DFT results

r²SCAN gives Al$_2$Mo (Pmmn, No. 59) a ρ(300 K) of 11.4 μΩ-cm. In experiments on Al2Mo (phase not stated), the resistivity is 241 μΩ cm (293 K).
LAK gives cubic perovskite BaMoO$_3$ (Pm$\bar{3}$m, No. 221) a V/N of 13.7 Å^3/atom.
PBEsol gives Li2GeSe3 (Imm2) (-1% biaxial strain in the (001) plane) a V/N of 23.0 Å^3/atom.
r2SCAN+D3(BJ)-ATM+SOC gives Hf$_2$S$_6$Zr (Cm, No. 8) (+1% [100] uniaxial strain) an energy difference ΔE with respect to the unstrained lattice of 0.705 meV/atom and a uniaxial normal stress (compression negative) of 1.021 GPa.